## reaction CH3CH2OH* + Br* → CH3CH2O* + HBr* on the Mo(110) surface
optB88-vdW//rev-vdW-DF2 results
remark: not checked against measurements
Δ_rE for separately adsorbed species: 0.93 eV

## unimolecular decomposition YCl2Br⁻ → Cl⁻ + YClBr in vacuum
ωB97M-V//ωB97X-D3(BJ) results
remark: not checked against measurements
dissociation energy at 0 K: 3.27 eV

## pristine TiN(100), imidazole adsorbed, surface cell area 1.16 nm², p = 10 Pa
transition-state theory on optB88-vdW//r²SCAN+rVV10 results
remark: not checked against measurements; its electronic state is in doubt
log₁₀ of the equilibrium fractional surface coverage of the undissociated molecule at 250 °C, reactions excluded: -2.7

## gaseous GaMe2(SiCl3)⁻, doublet, anion of: dimethyl(trichlorosilyl)gallium
ωB97X-D3(BJ) results
zero point energy (ZPE): 2.081 eV

## amorphous SiO2 surface bearing 4.1 OH groups per nm², dichlorobis(cyclopentadienyl)hafnium adsorbed on a full inhibitor layer of (dimethylamino)trimethylsilane (bound by SiMe3(NMe2) + H* → SiC3H9* + C2H7N; 2.8 per nm²), less one molecule per cell,, cell footprint 1.45 nm²
r²SCAN+rVV10 results
remark: not checked against measurements; one patch of a glass that a learned potential made; the slab has a lower form
non-dissociative adsorption energy (negative if bound): -0.85 eV

## atomistic model 2 of SiO2 on the basal planes of 4H-SiC, Si atom (bonded to 4 C at 1.78 to 1.94 Å; 1.8 Å from the defect's centre; 1.3 Å into the 4H-SiC from the interface at the C face (000-1) of 4H-SiC) at a C dangling bond (backed by three Si) (charge -1; 0.8 Å into the 4H-SiC from the interface at the C face (000-1) of 4H-SiC) in a stack
HSE06 ΔSCF results
remark: atoms' shifts narrowly missed their lab check; one small model of the interface; the frozen core made Si's shifts 12% too large in test molecules
XPS binding-energy shift of Si 2p from the same atom's defect-free value: -1.01 eV

## Al2O3(0001) (α phase, clean surface), surface Al atom (bonded to 5 O; 1.6 Å below the adsorbate-free surface's top heavy atom) beside reacted WF6 (split into F4W (on Al and O) and 2 × F (on Al)), adsorption density 0.73 nm⁻²
PBEsol ΔSCF on r²SCAN+rVV10 geometries results
remark: its lab check passed, but had no case like this; its calibration, in a metal, may not carry over; other products may be lower
Al 2p3/2 binding energy (referenced to the vacuum level of the adsorbate-free surface, calibrated to one measured line): 79.29 eV

## an O vacancy near the interface of amorphous Al2O3 on bixbyite In2O3(001), 1.9 Å into the amorphous Al2O3 from interface 1, at a site bonded to 3 Al, Fermi level at the VBM of bixbyite In2O3, against O2 molecules
r2SCAN results
remark: one site in one model; not checked against measurements
formation energy of the defect with charge q = 0: 6.14 eV

## gas-phase dissociative electron attachment e⁻ + B(OMe)3 → B(OMe)2⁻ + OCH3
ωB97M-V//ωB97X-D3(BJ) results
remark: not checked against measurements
0 K thermochemical threshold energy: 5.25 eV

## CH3CHCH2 surface species on tetragonal MoSi2(110) with Mo and Si in the outermost layer
r²SCAN+rVV10//rev-vdW-DF2 results
remark: the same calculation in rev-vdW-DF2 missed its lab check
energy of adsorption (negative = exothermic): -1.41 eV
reaction energy of formation from gaseous CH4 and gaseous H2: 1.76 eV

## amorphous TiO2 surface bearing 4.1 OH groups per nm², inhibitor layer of butanethiol (bound by BuSH + OH* → C4H9S* + H2O), surface cell area 1.46 nm², 0.7 molecules nm⁻²
r²SCAN+rVV10 results
remark: one patch of a glass that a learned potential made
E_HOMO − E_vac of the slab: -6.27 eV
lowest unoccupied level of the slab relative to vacuum: -4.69 eV

## silicon-rich amorphous SiN:H containing 13 at.% hydrogen (modeled as Si52N56H16), reaction Si-Si + H2O → Si-OH + H-Si of one molecule with one Si-Si bond, lowest located in a site search for this bond type
r²SCAN on r²SCAN+rVV10 geometries results
remark: the same calculation in r2SCAN+rVV10 missed its lab check on reaction energies; the glass is a bond-switching model
Δ_rE relative to the infinitely separated molecule and glass, negative if exoergic: -2.84 eV

## amorphous In-Ga-Zn-O (In:Ga:Zn = 1:1:4), O atom (bonded to 1 Ga and 3 Zn; 3.12 Å from the defect) at an O vacancy (charge 0; the missing O was bonded to 4 Zn; nearest metals Zn at 1.7 Å, Zn at 1.8 Å, Zn at 2.0 Å, Zn at 2.1 Å and Zn at 2.8 Å)
LAK on r²SCAN geometries results
remark: such values missed their lab check; a learned potential made the glass
nuclear quadrupole coupling constant C_Q of ¹⁷O: 1.94 MHz

## monoclinic HfO2 in P21/c, interstitial O, charge +1, spin 1/2, about C1 symmetry, nucleus: O with 3 Hf at 2.07 to 2.13 Å and 1 O at 2.20 Å, 2.2 Å from the atom with the most spin
r²SCAN on HSE06 geometries results
electric quadrupole interaction constant eQV_zz/h of O-17: -2.33 MHz
N↑ − N↓ in the atom's Voronoi cell: 0.210 electrons

## gas-phase reaction Rh(acnac)3 + H2 → RhH(acnac)2 + Hacnac, acnac: 4-methylamino-3-penten-2-onato
r²SCAN-D4//PBE0-D3(BJ) results
remark: not checked against measurements; oxidative addition wasn't searched
single-step enthalpy of the transition state relative to separated reactants at 298 K: 178.0 kJ mol⁻¹

## Cu in Fm-3m, Si-P pair (Si on Cu's site and P on Cu's site), 108-site supercell
r2SCAN results
remark: this method missed its lab check on indium's pairs in Cu and Ag; may not be converged with the k-mesh
maximum binding energy among the configurations examined (attraction positive): -0.014 eV

## amorphous Ga-Zn oxide (Ga:Zn = 5:1), O vacancy (charge +1; the missing O was bonded to 3 Ga; nearest metals Ga at 1.7 Å, Ga at 1.9 Å, Ga at 2.1 Å, Ga at 2.8 Å and Zn at 3.1 Å)
HSE06 results
remark: not checked against measurements; a learned potential made the glass
relative energy E_rel (zero at the mean of the two neighboring charge states, positive for a never-stable form): 0.79 eV

## Si(110) surface with each topmost Si atom bonded to one H atom, etch step (*Si)(*SiH)2SiH + H2(g) → (*SiH)2SiH2 + *SiH (H2 breaking the Si-Si back bond), computational cell spanning 1.25 nm² in the surface plane
HSE06-D3(BJ)//r²SCAN+rVV10 results
remark: r2SCAN+rVV10 missed its lab check on barriers
activation energy from the adsorbed state: 2.70 eV
transition-state energy minus the sum of the isolated reactant energies: 2.65 eV
back-reaction barrier: 2.20 eV

## gas-phase dissociative ionization e⁻ + SiMe3(NHSiMe3) → SiMe3⁺ + NHSiMe3 + 2 e⁻
B2GP-PLYP-D3(BJ)//ωB97X-D3(BJ) results
remark: not checked against measurements
0 K thermochemical threshold energy: 11.12 eV

## porous carbon-doped oxide (SiCOH) with a methyl-to-silicon ratio of 2:3 (Si27C18O45H54 supercell), reaction Si-O + H2O → Si-OH + H-O of one molecule with one Si-O bond, for one representative 1.62 Å Si–O bond, attacked Si coordinated by 3 O and 1 C, leaving O by 2 Si, Si–O–Si angle 141°
r²SCAN+rVV10 results
remark: this method missed its lab check on reaction energies; the glass is a bond-switching model
reaction free energy (25 °C, 1 bar of each gas): 0.69 eV
reaction free energy (400 °C, 1 bar of each gas): 1.28 eV
reaction free energy (900 °C, 1 bar of each gas): 2.01 eV

## wurtzite Al0.67Sc0.33N with La on 12.5% of the cation sites, stress-free, one quasi-random Al26Sc16La6N48 cell
r²SCAN+rVV10 results
cell volume per cation: 25.29 Å^3
c/a ratio: 1.524
mean wurtzite internal parameter u: 0.3974

## MgO in Fm-3m, Br on O's site
DD-RSH-CAM + a hydrogenic model with r²SCAN's band mass results
remark: the host's gap may be too wide; this method missed its lab check
(0/+) level relative to the valence band maximum: 8.47 eV
(0/+) level's depth below the conduction band minimum: 0.05 eV

## hexagonal La2O3, oxygen monovacancy, energetically preferred configuration in each charge state
HSE06 results
remark: not checked against measurements
(0/+) level relative to the valence band maximum: 4.15 eV
pressure coefficient of ε(+1/0) − E_V: 17 meV/GPa
pressure coefficient of the (+1/0) transition level relative to the conduction band, as depth below the CBM: -11 meV/GPa

## gas-phase ion-pair dissociation e⁻ + RuH(CO)2 → Ru(CO)2⁺ + H⁻ + e⁻
B2GP-PLYP-D3(BJ)//ωB97X-D3(BJ) results
remark: not checked against measurements
0 K thermochemical threshold energy: 9.67 eV